Relaxed structures from a DFT study of Mg substituting for Ni at the Σ5 (310)[001] symmetric tilt grain boundary in fluorite NiSi2

They can include metastable forms and reference structures, such as a clean host or a free molecule. Learned potentials proposed many of the starting structures, and made any amorphous part.

A periodic cell (1 Mg, 31 Ni and 64 Si atoms), relaxed in r2SCAN:
96
Lattice="10.7722 0 0 0 10.7722 0 0 0 10.7722" pbc="T T T"
Si 1.332 1.353 1.351
Si 3.941 1.446 1.447
Si 6.829 1.444 1.446
Si 9.437 1.354 1.351
Si 1.325 4.061 1.354
Si 4.031 4.052 1.35
Si 6.737 4.055 1.352
Si 9.444 4.06 1.354
Si 1.325 6.712 1.353
Si 4.033 6.721 1.352
Si 6.736 6.719 1.35
Si 9.445 6.713 1.354
Si 3.94 9.328 1.446
Si 6.83 9.329 1.446
Si 1.332 9.42 1.351
Si 9.437 9.42 1.351
Ni 10.77 2.707 2.702
Ni 2.679 5.387 2.702
Ni 8.089 5.387 2.703
Ni 10.77 8.067 2.703
Ni 2.626 0 2.758
Ni 8.143 0.001 2.759
Ni 5.383 2.76 2.758
Ni 5.384 8.014 2.758
Si 1.342 4.042 4.039
Si 9.427 4.044 4.039
Si 1.343 6.731 4.039
Si 9.427 6.729 4.039
Si 1.323 1.358 4.059
Si 4.031 1.353 4.051
Si 6.737 1.355 4.052
Si 9.446 1.357 4.059
Si 4.028 4.063 4.059
Si 6.741 4.061 4.058
Si 4.028 6.71 4.058
Si 6.742 6.713 4.059
Si 1.323 9.415 4.059
Si 4.032 9.42 4.052
Si 6.737 9.419 4.051
Si 9.446 9.416 4.059
Ni 5.385 0 5.384
Ni 10.771 0 5.384
Ni 2.678 2.707 5.383
Ni 8.09 2.707 5.384
Ni 5.385 5.387 5.383
Ni 10.771 5.387 5.383
Ni 2.679 8.066 5.383
Ni 8.091 8.066 5.384
Si 1.324 1.356 6.709
Si 4.032 1.355 6.716
Si 6.737 1.354 6.716
Si 9.445 1.357 6.709
Si 1.342 4.044 6.728
Si 9.427 4.042 6.728
Si 4.027 4.061 6.708
Si 6.742 4.063 6.709
Si 1.342 6.729 6.728
Si 4.028 6.712 6.708
Si 6.742 6.709 6.708
Si 9.427 6.731 6.728
Si 1.324 9.416 6.709
Si 4.032 9.417 6.716
Si 6.738 9.419 6.716
Si 9.445 9.416 6.709
Ni 2.627 0 8.009
Ni 8.142 0 8.011
Ni 5.385 2.76 8.008
Ni 5.386 8.011 8.008
Ni 10.771 2.705 8.064
Ni 2.679 5.386 8.064
Ni 8.091 5.386 8.065
Ni -0.001 8.067 8.065
Si 3.941 1.444 9.321
Si 6.829 1.447 9.321
Si 3.943 9.329 9.321
Si 6.827 9.326 9.32
Si 1.333 1.353 9.416
Si 9.437 1.353 9.416
Si 1.325 4.059 9.412
Si 4.033 4.054 9.417
Si 6.737 4.052 9.415
Si 9.445 4.061 9.414
Si 1.326 6.713 9.413
Si 4.032 6.718 9.416
Si 6.738 6.721 9.417
Si 9.444 6.712 9.413
Si 1.333 9.42 9.416
Si 9.437 9.42 9.417
Mg 5.386 0.001 10.77
Ni 10.771 0.001 10.77
Ni 2.628 2.757 10.769
Ni 8.14 2.758 10.77
Ni 5.385 5.387 10.77
Ni 10.771 5.387 10.769
Ni 2.63 8.016 10.77
Ni 8.141 8.016 10.77

A periodic cell (1 Mg, 31 Ni and 64 Si atoms), relaxed in r2SCAN:
96
Lattice="10.7722 0 0 0 10.7722 0 0 0 10.7722" pbc="T T T"
Ni 10.77 0.003 0.004
Ni 2.619 2.767 0.042
Ni 8.148 2.771 0.042
Ni 5.384 5.389 0.004
Ni 10.771 5.388 0.012
Ni 2.62 8.008 0.042
Ni 8.15 8.008 0.042
Si 4.088 1.302 1.286
Si 6.681 1.299 1.285
Si 4.087 9.474 1.286
Si 6.682 9.477 1.286
Si 1.332 1.359 1.357
Si 9.436 1.361 1.357
Si 1.324 4.064 1.374
Si 4.027 4.053 1.357
Si 6.742 4.058 1.358
Si 9.446 4.063 1.375
Si 1.324 6.711 1.374
Si 4.027 6.723 1.358
Si 6.741 6.721 1.357
Si 9.447 6.714 1.376
Si 1.333 9.418 1.357
Si 9.438 9.416 1.357
Ni 2.692 0.003 2.673
Ni 8.079 0.001 2.673
Ni -0.001 2.704 2.705
Ni 5.386 2.698 2.674
Ni 2.685 5.387 2.706
Ni 8.087 5.389 2.707
Ni 0 8.073 2.706
Ni 5.385 8.079 2.675
Si 1.343 1.349 4.022
Si 9.428 1.348 4.021
Si 4.037 1.351 4.013
Si 6.734 1.353 4.013
Si 4.039 4.047 4.022
Si 6.732 4.045 4.022
Si 1.335 4.051 4.033
Si 9.436 4.053 4.034
Si 1.336 6.724 4.034
Si 4.039 6.73 4.022
Si 6.733 6.732 4.023
Si 9.436 6.724 4.034
Si 1.343 9.427 4.022
Si 4.037 9.425 4.014
Si 6.735 9.424 4.013
Si 9.429 9.429 4.022
Ni 2.662 2.727 5.347
Ni 8.109 2.726 5.347
Ni 2.662 8.049 5.348
Ni 8.11 8.051 5.347
Ni 0 0.002 5.375
Ni 5.386 0.002 5.372
Ni -0.001 5.388 5.382
Ni 5.386 5.388 5.374
Si 3.955 1.434 6.643
Si 6.815 1.433 6.641
Si 3.954 9.343 6.643
Si 6.816 9.344 6.642
Si 9.431 1.35 6.731
Si 1.339 1.35 6.73
Si 1.339 4.048 6.724
Si 4.037 4.049 6.729
Si 6.733 4.049 6.73
Si 9.43 4.048 6.724
Si 1.338 6.728 6.724
Si 4.038 6.727 6.731
Si 6.732 6.728 6.729
Si 9.431 6.73 6.725
Si 1.34 9.427 6.731
Si 9.431 9.427 6.731
Ni 2.687 0.004 8.091
Mg 5.385 0.002 8.127
Ni 8.08 0.002 8.092
Ni 5.385 2.702 8.088
Ni 10.769 2.704 8.072
Ni 2.683 5.388 8.072
Ni 8.085 5.39 8.072
Ni 5.384 8.075 8.089
Ni 10.771 8.074 8.073
Si 1.335 1.362 9.434
Si 9.432 1.362 9.434
Si 1.324 4.061 9.423
Si 4.026 4.052 9.434
Si 6.743 4.052 9.433
Si 9.444 4.064 9.423
Si 1.325 6.715 9.423
Si 4.025 6.724 9.433
Si 6.745 6.726 9.434
Si 9.445 6.714 9.423
Si 1.336 9.415 9.434
Si 9.433 9.415 9.434
Si 3.962 1.427 9.588
Si 6.808 1.429 9.589
Si 6.806 9.348 9.589
Si 3.961 9.351 9.59

A periodic cell (1 Mg, 55 Ni and 112 Si atoms), relaxed in r2SCAN with the first 26 atoms held:
168
Lattice="5.3861 8.5162 0 -5.3861 8.5162 0 0 0 24.5604" pbc="T T T"
Ni -2.555 5.174 0.981
Ni 2.831 5.174 0.981
Si -3.897 9 1.099
Si 1.489 9.001 1.099
Si -1.43 9.138 1.162
Si 3.956 9.138 1.162
Ni 0.074 2.162 1.95
Ni 0.074 10.678 1.95
Ni -0.148 6.167 22.592
Ni -0.148 14.683 22.592
Si -3.992 10.443 22.722
Si 1.394 10.443 22.722
Si -1.388 10.543 22.737
Si 3.998 10.544 22.737
Si -1.474 4.523 23.595
Si -1.474 13.039 23.595
Si 1.407 4.787 23.678
Ni -2.56 8.873 23.684
Ni 2.826 8.874 23.684
Si 1.407 13.303 23.678
Ni -4.142 7.049 24.383
Si -1.248 7.027 24.362
Ni 1.244 7.049 24.383
Si 4.138 7.027 24.362
Si 0.133 2.947 24.469
Si 0.133 11.463 24.469
Si -3.95 6.648 2.025
Si 1.436 6.647 2.026
Si -1.297 6.662 2.134
Si 4.088 6.663 2.135
Si -1.29 3.991 2.624
Si 1.469 3.998 2.626
Si -1.29 12.508 2.621
Si 1.47 12.514 2.63
Ni -2.606 8.313 3.016
Ni 2.78 8.314 3.014
Ni 0.087 5.716 3.643
Ni 0.088 14.233 3.639
Si -3.971 10.016 3.679
Si -1.247 10.021 3.707
Si 1.417 10.016 3.68
Si 4.139 10.02 3.708
Ni -2.612 11.729 4.484
Ni 2.777 11.724 4.495
Si -3.98 7.413 4.572
Si -1.237 7.429 4.607
Si 1.407 7.415 4.571
Si 4.148 7.432 4.608
Si -1.267 4.873 5.312
Si 1.434 4.872 5.309
Si -1.268 13.391 5.305
Si 1.437 13.391 5.304
Ni 0.098 0.618 5.414
Ni 0.1 9.137 5.418
Si -1.273 2.312 6.194
Si 1.457 2.318 6.186
Ni -2.618 6.555 6.247
Ni 2.77 6.557 6.238
Si -1.271 10.841 6.176
Si 1.46 10.833 6.197
Ni 0.085 4.007 6.988
Ni 0.083 12.534 6.979
Si -3.955 8.268 7.084
Si -1.259 8.257 7.07
Si 1.436 8.259 7.083
Si 4.126 8.265 7.087
Si -1.262 5.67 7.892
Si 1.416 5.68 7.886
Ni 2.802 9.943 7.912
Ni -2.579 9.957 7.882
Si -1.255 14.205 7.88
Si 1.413 14.202 7.892
Si 1.452 3.149 8.682
Si -1.248 3.155 8.708
Ni 0.058 7.369 8.728
Si -1.231 11.666 8.708
Si 1.453 11.676 8.66
Ni 0.063 15.909 8.741
Ni 2.788 4.823 9.53
Ni -2.609 4.822 9.55
Si -3.947 9.089 9.585
Si -1.277 9.084 9.617
Si 1.426 9.061 9.582
Si 4.096 9.121 9.76
Ni 0.154 2.336 10.306
Ni 0.177 10.857 10.331
Si -3.968 6.53 10.425
Si 1.397 6.485 10.43
Si -1.352 6.578 10.444
Si 4.039 6.577 10.409
Si 1.513 3.952 11.317
Si -1.364 12.455 11.322
Si 1.481 12.553 11.317
Si -1.402 3.75 11.377
Ni 2.618 8.107 11.376
Ni -2.754 8.187 11.387
Si 1.643 10.111 11.978
Si -4.217 9.955 12.103
Mg -1.14 9.958 12.106
Ni 4.079 10.008 12.08
Si -0.068 5.538 12.191
Si -0.018 14.191 12.193
Ni -2.706 11.825 13.242
Ni 2.583 11.883 13.294
Si 1.385 7.896 13.406
Si 3.874 8.025 13.386
Si -3.933 7.893 13.465
Si -1.519 7.859 13.531
Ni -0.045 6.263 14.264
Si 1.185 10.353 14.342
Si 3.948 10.377 14.319
Ni -0.065 14.891 14.251
Si -4.045 10.375 14.42
Si -1.439 10.369 14.518
Si 1.336 4.482 14.931
Si -1.437 13.045 14.934
Si 1.294 13.037 14.937
Si -1.452 4.473 14.952
Ni 2.558 8.736 15.273
Ni -2.776 8.705 15.366
Ni -0.067 2.749 15.941
Si -4.147 7.003 16.031
Si -1.387 6.988 16.006
Si 1.251 7.003 16.006
Si 3.951 7.032 15.97
Ni -0.056 11.339 16.014
Ni -2.76 5.302 16.795
Ni 2.621 5.308 16.797
Si -4.155 9.578 16.94
Si -1.387 9.613 16.929
Si 1.252 9.605 16.915
Si 3.964 9.595 16.855
Si -1.416 3.627 17.603
Si 1.28 3.63 17.605
Si -1.432 12.168 17.648
Si 1.3 12.156 17.649
Ni -0.084 7.889 17.731
Ni -0.122 16.395 17.726
Si -1.448 6.193 18.509
Si 1.284 6.194 18.5
Si -1.46 14.703 18.512
Si 1.274 14.709 18.498
Ni -2.761 10.471 18.564
Ni 2.645 10.465 18.556
Ni -0.074 4.49 19.278
Ni -0.072 13.013 19.305
Si -4.13 8.76 19.395
Si -1.418 8.76 19.414
Si 1.275 8.764 19.397
Si 3.964 8.76 19.411
Si -1.391 2.82 20.204
Si 1.267 2.831 20.205
Ni -2.806 7.08 20.208
Ni 2.581 7.078 20.22
Si -1.398 11.341 20.21
Si 1.276 11.345 20.2
Si -1.439 5.36 20.97
Si 1.249 5.351 21
Si -1.442 13.878 20.981
Si 1.253 13.871 21.008
Ni -0.037 1.122 21.064
Ni -0.035 9.641 21.059
Ni -2.774 12.218 21.843
Ni 2.617 12.217 21.839
Si -1.417 7.943 21.882
Si 3.97 7.943 21.883
Si -4.077 7.906 22.09
Si 1.309 7.907 22.09

A periodic cell (1 Mg, 55 Ni and 112 Si atoms), relaxed in r2SCAN with the first 26 atoms held:
168
Lattice="5.3861 8.5162 0 -5.3861 8.5162 0 0 0 24.5604" pbc="T T T"
Ni -2.555 5.174 0.981
Ni 2.831 5.174 0.981
Si -3.897 9 1.099
Si 1.489 9.001 1.099
Si -1.43 9.138 1.162
Si 3.956 9.138 1.162
Ni 0.074 2.162 1.95
Ni 0.074 10.678 1.95
Ni -0.148 6.167 22.592
Ni -0.148 14.683 22.592
Si -3.992 10.443 22.722
Si 1.394 10.443 22.722
Si -1.388 10.543 22.737
Si 3.998 10.544 22.737
Si -1.474 4.523 23.595
Si -1.474 13.039 23.595
Si 1.407 4.787 23.678
Ni -2.56 8.873 23.684
Ni 2.826 8.874 23.684
Si 1.407 13.303 23.678
Ni -4.142 7.049 24.383
Si -1.248 7.027 24.362
Ni 1.244 7.049 24.383
Si 4.138 7.027 24.362
Si 0.133 2.947 24.469
Si 0.133 11.463 24.469
Si -3.95 6.644 2.028
Si 1.435 6.642 2.026
Si -1.293 6.658 2.137
Si 4.094 6.653 2.136
Si -1.292 3.984 2.63
Si 1.475 3.991 2.632
Si -1.292 12.5 2.628
Si 1.472 12.503 2.632
Ni -2.605 8.308 3.02
Ni 2.784 8.307 3.009
Ni 0.091 5.707 3.647
Ni 0.093 14.217 3.644
Si -3.972 10.008 3.689
Si -1.242 10.015 3.715
Si 1.413 10.002 3.68
Si 4.148 10.003 3.713
Ni -2.605 11.716 4.499
Ni 2.777 11.699 4.489
Si -3.976 7.398 4.578
Si -1.237 7.419 4.614
Si 1.411 7.41 4.565
Si 4.157 7.423 4.604
Si -1.274 4.853 5.3
Si 1.436 4.859 5.316
Si -1.254 13.374 5.321
Si 1.442 13.366 5.311
Ni 0.101 0.597 5.431
Ni 0.102 9.124 5.421
Si -1.287 2.282 6.204
Ni -2.615 6.533 6.244
Ni 2.783 6.557 6.226
Si -3.923 10.814 6.198
Si -1.267 10.824 6.213
Si 1.472 10.808 6.207
Ni 0.063 3.978 6.974
Ni 0.108 12.5 6.992
Si -3.941 8.244 7.1
Si 1.433 8.241 7.085
Si 4.141 8.24 7.113
Si -1.271 8.253 7.077
Si 1.383 5.676 7.829
Si -1.267 5.647 7.893
Ni -2.578 9.936 7.899
Ni 2.797 9.915 7.948
Si -1.23 14.18 7.869
Si 1.429 14.174 7.903
Si -1.235 3.125 8.721
Si 1.446 3.123 8.668
Ni 0.035 7.361 8.712
Si 1.422 11.638 8.71
Si -1.231 11.646 8.768
Ni 0.095 15.875 8.764
Ni 2.742 4.834 9.405
Ni -2.6 4.797 9.56
Si -3.892 9.049 9.614
Si 1.429 8.993 9.602
Si -1.274 9.08 9.723
Si 4.101 9.038 9.773
Ni 0.169 2.263 10.306
Si 1.405 6.449 10.362
Si -1.312 6.548 10.443
Si 4.062 6.459 10.395
Ni 0.151 10.758 10.387
Si -3.957 6.507 10.471
Si 1.753 3.728 11.226
Si 1.527 12.483 11.285
Si -1.376 3.71 11.355
Ni 2.66 8.006 11.423
Ni -2.676 8.157 11.415
Si 1.724 10.093 11.899
Si -1.352 11.702 11.941
Si 0.04 5.394 12.134
Ni 4.055 9.974 12.055
Si -4.387 9.829 12.173
Si -0.096 13.89 12.175
Ni -0.394 9.662 12.661
Mg 2.674 5.625 12.932
Ni 2.62 11.868 13.278
Si -3.949 7.822 13.419
Si -1.471 7.854 13.444
Si 1.219 8.024 13.384
Si 3.929 8.086 13.394
Ni 0.009 6.207 14.222
Ni -0.112 14.827 14.208
Si 1.169 10.426 14.323
Si 3.96 10.402 14.319
Si -3.92 10.592 14.336
Si -1.526 10.591 14.321
Si -1.443 4.482 14.926
Si 1.307 13.031 14.907
Si 1.337 4.501 15.116
Si -1.456 13.059 15.109
Ni 2.543 8.764 15.243
Ni -2.769 8.736 15.256
Ni -0.052 2.751 15.943
Si -1.378 7.025 15.93
Si -4.155 7.04 15.971
Si 1.251 7.026 16.001
Si 3.945 7.06 15.977
Ni -0.096 11.349 15.989
Ni -2.762 5.339 16.747
Si 3.958 9.612 16.838
Ni 2.617 5.351 16.901
Si -4.13 9.582 16.875
Si -1.408 9.619 16.855
Si 1.23 9.629 16.88
Si 1.271 3.632 17.645
Si -1.423 3.651 17.587
Si 1.286 12.183 17.621
Ni -0.095 7.902 17.698
Si -1.426 12.172 17.678
Ni -0.114 16.418 17.699
Si -1.457 6.209 18.485
Si 1.263 6.231 18.54
Ni -2.759 10.475 18.549
Ni 2.631 10.488 18.53
Si 1.278 14.727 18.474
Si -1.443 14.74 18.551
Ni -0.093 4.503 19.282
Ni -0.058 13.029 19.308
Si -4.127 8.776 19.371
Si -1.421 8.771 19.387
Si 1.268 8.779 19.376
Si 3.96 8.78 19.394
Si -1.404 2.827 20.198
Si 1.261 2.835 20.198
Ni -2.806 7.091 20.196
Ni 2.579 7.109 20.239
Si -1.392 11.345 20.202
Si 1.277 11.354 20.199
Si -1.449 5.37 20.97
Si 1.247 5.363 20.999
Ni -0.037 9.644 21.048
Si -1.444 13.89 20.98
Si 1.261 13.881 21.008
Ni -0.041 1.127 21.052
Ni -2.774 12.222 21.833
Ni 2.616 12.219 21.844
Si -1.416 7.948 21.873
Si 3.973 7.953 21.889
Si -4.078 7.91 22.081
Si 1.307 7.915 22.097

A periodic cell (56 Ni and 112 Si atoms), relaxed in r2SCAN with the first 26 atoms held:
168
Lattice="5.3861 8.5162 0 -5.3861 8.5162 0 0 0 24.5604" pbc="T T T"
Ni -2.555 5.174 0.981
Ni 2.831 5.174 0.981
Si -3.897 9 1.099
Si 1.489 9.001 1.099
Si -1.43 9.138 1.162
Si 3.956 9.138 1.162
Ni 0.074 2.162 1.95
Ni 0.074 10.678 1.95
Ni -0.148 6.167 22.592
Ni -0.148 14.683 22.592
Si -3.992 10.443 22.722
Si 1.394 10.443 22.722
Si -1.388 10.543 22.737
Si 3.998 10.544 22.737
Si -1.474 4.523 23.595
Si -1.474 13.039 23.595
Si 1.407 4.787 23.678
Ni -2.56 8.873 23.684
Ni 2.826 8.874 23.684
Si 1.407 13.303 23.678
Ni -4.142 7.049 24.383
Si -1.248 7.027 24.362
Ni 1.244 7.049 24.383
Si 4.138 7.027 24.362
Si 0.133 2.947 24.469
Si 0.133 11.463 24.469
Si -3.947 6.644 2.03
Si 1.438 6.64 2.029
Si 4.099 6.649 2.138
Si -1.287 6.652 2.14
Si -1.289 3.98 2.631
Si 1.478 3.985 2.636
Si -1.291 12.496 2.632
Si 1.479 12.498 2.636
Ni -2.597 8.303 3.022
Ni 2.787 8.303 3.011
Ni 0.098 14.215 3.65
Ni 0.097 5.7 3.652
Si -3.97 10.001 3.692
Si -1.232 10.003 3.728
Si 1.412 9.992 3.691
Si 4.159 9.992 3.718
Ni -2.602 11.705 4.502
Ni 2.789 11.687 4.489
Si -3.962 7.389 4.586
Si -1.23 7.412 4.624
Si 1.418 7.401 4.572
Si 4.157 7.417 4.611
Si -1.262 4.838 5.308
Si 1.44 4.847 5.326
Si -1.252 13.364 5.323
Si 1.455 13.356 5.31
Ni 0.113 0.582 5.439
Ni 0.113 9.106 5.452
Si -1.28 2.266 6.211
Ni 2.783 6.548 6.236
Si -3.909 10.797 6.213
Si -1.264 10.812 6.222
Si 1.488 10.796 6.214
Ni -2.599 6.519 6.255
Ni 0.075 3.955 6.984
Ni 0.119 12.491 6.979
Si -3.93 8.232 7.114
Si -1.25 8.224 7.113
Si 1.435 8.218 7.129
Si 4.149 8.23 7.121
Si 1.389 5.652 7.847
Si -1.262 5.618 7.908
Ni -2.564 9.912 7.917
Si -1.203 14.178 7.864
Si 1.421 14.173 7.901
Ni 2.812 9.902 7.96
Si -1.237 3.126 8.731
Si 1.464 3.118 8.704
Si 1.421 11.619 8.706
Ni 0.049 7.307 8.782
Si -1.206 11.628 8.756
Ni 0.101 15.884 8.785
Ni 2.785 4.808 9.376
Ni -2.635 4.784 9.553
Si 1.44 8.963 9.617
Si -3.928 9.096 9.622
Si -1.284 9.076 9.761
Si 4.122 9.056 9.796
Ni 0.172 2.344 10.357
Si 1.469 6.356 10.441
Si 4.055 6.443 10.405
Si -1.422 6.601 10.412
Ni 0.166 10.741 10.384
Si -3.992 6.473 10.495
Si 1.833 3.834 11.33
Si 1.464 12.502 11.303
Si -1.458 3.645 11.358
Ni 2.673 7.994 11.404
Ni -2.785 8.194 11.424
Si 1.72 10.066 11.906
Si -1.332 11.691 11.907
Ni 4.046 9.932 12.074
Si -4.404 9.876 12.187
Si -0.268 13.862 12.234
Si -0.497 5.525 12.252
Ni 1.61 5.723 12.653
Ni -0.394 9.642 12.653
Ni 2.569 11.843 13.3
Si -3.972 7.851 13.437
Si 1.217 7.939 13.39
Si 3.854 7.959 13.387
Si -1.537 7.909 13.46
Ni -0.066 14.829 14.233
Ni -0.175 6.259 14.331
Si 1.141 10.39 14.322
Si 3.949 10.373 14.306
Si -3.932 10.622 14.333
Si -1.523 10.633 14.297
Si 1.408 4.597 14.833
Si 1.309 13.03 14.928
Si -1.495 4.466 14.974
Si -1.45 13.089 14.994
Ni 2.527 8.738 15.23
Ni -2.791 8.801 15.266
Ni -0.063 2.789 15.904
Si 1.2 7.038 16.01
Si -4.152 7.071 15.981
Si -1.444 7.089 16.001
Si 3.946 7.059 15.952
Ni -0.088 11.357 15.985
Ni -2.789 5.363 16.786
Ni 2.594 5.351 16.808
Si 3.949 9.621 16.808
Si -4.154 9.629 16.874
Si -1.409 9.647 16.861
Si 1.227 9.629 16.875
Si -1.418 3.678 17.572
Si 1.263 3.653 17.607
Si -1.446 12.192 17.64
Si 1.27 12.196 17.622
Ni -0.107 7.93 17.729
Ni -0.124 16.44 17.689
Si -1.461 6.223 18.499
Si 1.259 6.23 18.502
Si 3.924 6.224 18.501
Ni -2.769 10.489 18.548
Ni 2.638 10.507 18.509
Si 1.253 14.744 18.486
Ni -0.09 4.514 19.278
Ni -0.088 13.039 19.299
Si -4.133 8.786 19.366
Si -1.435 8.79 19.401
Si 1.272 8.797 19.376
Si 3.954 8.792 19.385
Si -1.402 2.835 20.191
Si 1.255 2.847 20.192
Ni -2.816 7.099 20.201
Ni 2.578 7.106 20.21
Si -1.402 11.352 20.197
Si 1.27 11.365 20.183
Ni -0.044 1.132 21.05
Si -1.452 5.374 20.968
Si 1.248 5.367 20.992
Ni -0.036 9.656 21.05
Si -1.453 13.896 20.978
Si 1.25 13.882 21
Ni -2.779 12.223 21.836
Ni 2.611 12.22 21.837
Si -1.417 7.951 21.873
Si 3.971 7.951 21.877
Si -4.083 7.914 22.084
Si 1.306 7.916 22.086

A periodic cell (1 Mg, 55 Ni and 112 Si atoms), relaxed in r2SCAN with the first 26 atoms held:
168
Lattice="5.3861 8.5162 0 -5.3861 8.5162 0 0 0 24.5604" pbc="T T T"
Ni -2.555 5.174 0.981
Ni 2.831 5.174 0.981
Si -3.897 9 1.099
Si 1.489 9.001 1.099
Si -1.43 9.138 1.162
Si 3.956 9.138 1.162
Ni 0.074 2.162 1.95
Ni 0.074 10.678 1.95
Ni -0.148 6.167 22.592
Ni -0.148 14.683 22.592
Si -3.992 10.443 22.722
Si 1.394 10.443 22.722
Si -1.388 10.543 22.737
Si 3.998 10.544 22.737
Si -1.474 4.523 23.595
Si -1.474 13.039 23.595
Si 1.407 4.787 23.678
Ni -2.56 8.873 23.684
Ni 2.826 8.874 23.684
Si 1.407 13.303 23.678
Ni -4.142 7.049 24.383
Si -1.248 7.027 24.362
Ni 1.244 7.049 24.383
Si 4.138 7.027 24.362
Si 0.133 2.947 24.469
Si 0.133 11.463 24.469
Si -3.954 6.638 2.029
Si 1.437 6.643 2.028
Si -1.289 6.652 2.136
Si 4.097 6.653 2.142
Si -1.294 3.989 2.618
Si 1.475 3.989 2.637
Si -1.292 12.501 2.636
Si 1.472 12.511 2.618
Ni -2.603 8.301 3.009
Ni 2.78 8.307 3.022
Ni 0.093 5.698 3.643
Si -3.964 10.006 3.678
Si -1.249 10.007 3.715
Si 1.407 10.005 3.688
Si 4.143 10.014 3.706
Ni 0.096 14.215 3.665
Ni -2.609 11.707 4.505
Ni 2.769 11.729 4.469
Si -3.959 7.399 4.578
Si -1.238 7.413 4.609
Si 1.404 7.398 4.576
Si 4.154 7.415 4.607
Si -1.258 4.855 5.315
Si 1.433 4.853 5.322
Si -1.264 13.363 5.335
Si 1.435 13.369 5.345
Ni 0.119 0.606 5.413
Ni 0.081 9.109 5.431
Si -1.265 2.318 6.151
Ni 2.768 6.534 6.24
Si -3.917 10.817 6.222
Si -1.289 10.804 6.221
Si 1.444 10.826 6.164
Ni -2.587 6.544 6.257
Ni 0.082 3.986 7.004
Si 4.127 8.239 7.04
Ni 0.074 12.478 7.038
Si -3.936 8.244 7.084
Si -1.245 8.248 7.135
Si 1.429 8.24 7.088
Ni 2.802 9.956 7.808
Si 1.427 5.647 7.904
Si -1.243 5.667 7.923
Si -1.281 14.145 7.908
Si 1.422 14.165 7.879
Ni -2.592 9.938 7.967
Si -1.265 3.129 8.71
Si 1.39 3.12 8.747
Si 1.434 11.607 8.74
Ni 0.065 15.845 8.687
Ni 0.11 7.356 8.803
Si -1.208 11.612 8.811
Ni -2.633 4.808 9.538
Si 4.111 9.032 9.547
Ni 2.762 4.787 9.591
Si -4.007 9.037 9.594
Si 1.525 9.052 9.559
Si -1.303 9.079 9.78
Ni 0.009 2.253 10.42
Si -4.023 6.435 10.429
Si -1.372 6.552 10.428
Si 4.03 6.641 10.415
Si 1.526 6.607 10.541
Ni 0.245 10.711 10.471
Si -1.443 3.855 11.343
Si 1.416 4.044 11.333
Ni -2.837 8.063 11.372
Si -1.393 12.264 11.387
Si 1.479 12.446 11.395
Mg 3.023 9.867 11.798
Si -3.759 10.189 11.922
Ni -1.525 10.019 12.041
Si -0.145 5.586 12.207
Si -0.137 14.103 12.192
Si 0.521 9.522 12.512
Ni -0.156 0.849 12.867
Si 1.568 7.423 12.887
Ni -2.799 11.905 13.299
Ni 2.735 12.104 13.342
Si -4.044 7.78 13.438
Si -1.569 7.962 13.357
Si 3.803 7.795 13.566
Ni -0.027 6.359 14.241
Si -1.464 10.401 14.328
Ni -0.078 14.701 14.313
Si -4.174 10.388 14.378
Si 1.432 10.522 14.396
Si 3.973 10.452 14.374
Si 1.304 4.522 14.934
Si -1.378 4.574 14.998
Si -1.464 12.98 14.975
Si 1.333 13.011 14.983
Ni -2.781 8.724 15.259
Ni 2.66 8.817 15.378
Ni -0.047 2.854 16.022
Si -4.134 7.016 15.989
Si -1.387 7.042 15.972
Si 3.971 7.047 15.986
Si 1.27 7.104 15.977
Ni -0.085 11.28 15.958
Ni -2.76 5.337 16.811
Ni 2.613 5.348 16.78
Si -4.127 9.622 16.877
Si -1.407 9.597 16.862
Si 1.228 9.598 16.903
Si 4.026 9.666 16.909
Si -1.428 3.665 17.645
Si -1.429 12.176 17.594
Si 1.277 12.164 17.606
Si 1.305 3.677 17.653
Ni -0.111 7.892 17.734
Ni -0.073 16.429 17.709
Si -1.454 6.208 18.522
Si 1.275 6.214 18.481
Ni -2.748 10.485 18.538
Si -1.445 14.732 18.492
Si 1.283 14.733 18.501
Ni 2.619 10.493 18.555
Ni -0.075 4.511 19.308
Ni -0.079 13.025 19.274
Si -4.108 8.781 19.388
Si -1.424 8.776 19.403
Si 1.263 8.778 19.386
Si 3.968 8.781 19.39
Si -1.397 2.835 20.208
Si 1.271 2.838 20.194
Ni -2.807 7.096 20.224
Ni 2.587 7.093 20.199
Si -1.39 11.346 20.195
Si 1.261 11.358 20.201
Si -1.447 5.372 20.981
Si 1.258 5.367 21.002
Si -1.442 13.887 20.967
Si 1.249 13.878 20.997
Ni -0.039 1.13 21.052
Ni -0.04 9.645 21.06
Ni -2.769 12.219 21.835
Ni 2.609 12.223 21.841
Si -1.414 7.948 21.884
Si 3.971 7.947 21.877
Si -4.079 7.913 22.091
Si 1.309 7.91 22.084
